First-principles data

## Ru4NbTaTi2 (R-3m, rhombohedral)
r2SCAN+rVV10 results
near-Fermi-level density of states (DOS, window half-width ≈ 0.4 eV): 1.032 states/eV per atom

## zirconium ditelluride (P-3m1, trigonal), Ta atom occupying a Zr lattice site, biaxial ε_∥ = +1.5% on (0001), 25% Ta
LDA results
near-Fermi-level density of states (DOS, window half-width ≈ 0.4 eV): 0.438 states/eV per atom

## Hf3ZrN4 (C2/m, monoclinic)
r2SCAN results
near-Fermi-level density of states (DOS, window half-width ≈ 0.4 eV): 0.293 states/eV per atom

## In2CN (R-3m, rhombohedral), neutral N vacancy, simulation box of 28 atoms
PBE results
near-Fermi-level density of states (DOS, window half-width ≈ 0.4 eV): 0.364 states/eV per atom

## Th3YP8 (Pm, monoclinic), Se atom occupying a P lattice site (site 7 of 8), substituted fraction x = 1/16
r2SCAN results
near-Fermi-level density of states (DOS, window half-width ≈ 0.4 eV): 0.233 states/eV per atom

## MoSiC2 (P3m1, trigonal)
r2SCAN results
near-Fermi-level density of states (DOS, window half-width ≈ 0.4 eV): 0.388 states/eV per atom

## PtCrSe4 (P-3m1, trigonal), Sb atom occupying a Se lattice site (next to 3 Cr), substituted fraction x = 1/16
rev-vdW-DF2 results
near-Fermi-level density of states (DOS, window half-width ≈ 0.4 eV): 0.317 states/eV per atom
near-E_F spin polarization: 28.07 %
M_tot per cell: 9.594 μ_B
largest single-site spin moment (m_max): 2.811 μ_B

## MoTaS2Se2 (P-6m2, hexagonal), Re atom occupying a Ta lattice site, substituted fraction x = 1/4
PBE+D3(BJ) results
near-Fermi-level density of states (DOS, window half-width ≈ 0.4 eV): 0.234 states/eV per atom

## Ge2PbC3 (P3m1, trigonal), neutral Cu interstitial, simulation box of 24 atoms
PBEsol results
near-Fermi-level density of states (DOS, window half-width ≈ 0.4 eV): 0.223 states/eV per atom

## TiZrSi4 (Pm, monoclinic)
PBEsol results
near-Fermi-level density of states (DOS, window half-width ≈ 0.4 eV): 0.271 states/eV per atom

## Al2CuNiPt (P3m1, trigonal), neutral Pt vacancy, simulation box of 30 atoms
PBEsol results
near-Fermi-level density of states (DOS, window half-width ≈ 0.4 eV): 0.451 states/eV per atom

## Ta3NbSi4C8 (I-4m2)
r2SCAN+rVV10 results
near-Fermi-level density of states (DOS, window half-width ≈ 0.4 eV): 0.505 states/eV per atom

## Cu3Se2 (P-42_1m, tetragonal), P atom occupying a Se lattice site, dopant: P, 25%
revPBE results
remark: doubtful: the average over energy may be far from the value at the Fermi level itself, and can even change the other way
near-Fermi-level density of states (DOS, window half-width ≈ 0.4 eV): 0.526 states/eV per atom

## Ti3Pt (Pm-3n), Hf substituting for Ti, 1 in 24
SCAN results
near-Fermi-level density of states (DOS, window half-width ≈ 0.4 eV): 1.057 states/eV per atom

## AlGaNAs (P3m1, trigonal), neutral As vacancy, simulation box of 36 atoms
PBEsol results
near-Fermi-level density of states (DOS, window half-width ≈ 0.4 eV): 0.140 states/eV per atom

## Ga4Ti2Y (I4/mmm, tetragonal), Si atom occupying a Ga lattice site, dopant: Si, 6.25%
vdW-DF-C09 results
near-Fermi-level density of states (DOS, window half-width ≈ 0.4 eV): 0.763 states/eV per atom

## Ti8C5 (R-3m)
PBE results
remark: doubtful: the average over energy may be far from the value at the Fermi level itself, and can even change the other way
near-Fermi-level density of states (DOS, window half-width ≈ 0.4 eV): 0.498 states/eV per atom

## NbTiO4 (I-4m2, tetragonal)
WC results
remark: doubtful
near-Fermi-level density of states (DOS, window half-width ≈ 0.4 eV): 0.500 states/eV per atom
near-E_F spin polarization: 40.35 %

## Nb2O3Se (P3m1)
r2SCAN results
near-Fermi-level density of states (DOS, window half-width ≈ 0.4 eV): 0.677 states/eV per atom

## Nb3TaAsP3 (Cm, monoclinic), neutral P vacancy (site 3 of 3), simulation box of 24 atoms
r2SCAN+SOC results
near-Fermi-level density of states (DOS, window half-width ≈ 0.4 eV): 0.361 states/eV per atom

## PtPd3Ge4 (Pm, monoclinic)
PBEsol results
near-Fermi-level density of states (DOS, window half-width ≈ 0.4 eV): 0.270 states/eV per atom
ΔE_mix vs. Pnma PtGe and Pnma PdGe: -6.701 meV per atom

## Pt2LaSi2 (P4/nmm, tetragonal)
PBE results
near-Fermi-level density of states (DOS, window half-width ≈ 0.4 eV): 0.499 states/eV per atom

## Zr3CN2 (Immm, orthorhombic)
PBE results
near-Fermi-level density of states (DOS, window half-width ≈ 0.4 eV): 0.285 states/eV per atom
polarization-averaged intraband plasma energy: 6.678 eV
product of resistivity and electron mean free path, averaged over directions: 9.562 10⁻¹⁶ Ω m²
ΔE_mix vs. Fm-3m ZrN and Fm-3m ZrC: -42.70 meV per atom

## Ga6Mn2Zr3 (Pmmn, orthorhombic), Ge atom occupying a Ga lattice site (9-fold site), dopant: Ge, 4.17%
PBEsol results
near-Fermi-level density of states (DOS, window half-width ≈ 0.4 eV): 0.524 states/eV per atom
near-E_F spin polarization: 3.75 %
M_tot per cell: 13.79 μ_B
largest single-site spin moment (m_max): 2.009 μ_B

## GaCo3Fe2 (P4/mmm, tetragonal), neutral Ga on the Fe site, simulation box of 24 atoms
PBEsol results
near-Fermi-level density of states (DOS, window half-width ≈ 0.4 eV): 0.578 states/eV per atom
near-E_F spin polarization: -26.81 %
M_tot per cell: 33.99 μ_B
largest single-site spin moment (m_max): 2.736 μ_B

## PdPtSi2 (Pmc2_1, orthorhombic), As atom occupying a Si lattice site (next to 4 Pd, 2 Pt and 2 Si), 25% As-doped, at a (010) biaxial strain of +2.4% (ordered structure's axes)
PBEsol results
near-Fermi-level density of states (DOS, window half-width ≈ 0.4 eV): 0.326 states/eV per atom

## Ba2PtAuAs2 (P-6m2)
PW91 results
remark: doubtful
near-Fermi-level density of states (DOS, window half-width ≈ 0.4 eV): 0.327 states/eV per atom

## WZr3S2Se6 (P3m1)
GFN1-xTB (tight binding) results
remark: doubtful: it relaxed to a cell whose proportions differ from the given one's by over 8%
near-Fermi-level density of states (DOS, window half-width ≈ 0.4 eV): 0.393 states/eV per atom

## ZrHfN2 (Pmma, orthorhombic), Pb atom occupying a Hf lattice site, dopant: Pb, 25%
LAK results
near-Fermi-level density of states (DOS, window half-width ≈ 0.4 eV): 0.283 states/eV per atom

## NaCl-type tin arsenide, Sb atom occupying an As lattice site, dopant: Sb, 3.7%
r2SCAN results
remark: doubtful
near-Fermi-level density of states (DOS, window half-width ≈ 0.4 eV): 0.392 states/eV per atom

## NbScC2 (R-3m, rhombohedral), neutral Nb vacancy, biaxial ε_∥ = -0.5% in (0001) ({111} in cubic indices), 28 atoms/cell
r2SCAN results
near-Fermi-level density of states (DOS, window half-width ≈ 0.4 eV): 0.343 states/eV per atom

## Al4CuPt (R-3m, rhombohedral), neutral Cu self-interstitial, simulation box of 24 atoms
SCAN results
near-Fermi-level density of states (DOS, window half-width ≈ 0.4 eV): 0.308 states/eV per atom